Formula  Symmetry  Theory  Calculated VBM–CBM gap [eV]
RbMnTe₂  I4̄m2  r²SCAN  0.00
TaC₂O₆  P1̄  r2SCAN+rVV10  3.46
NaCa₂YFe₂Nb₂O₁₂  Cc  r2SCANh  2.22
PdTiO₄  Cmmm  HSEsol  1.28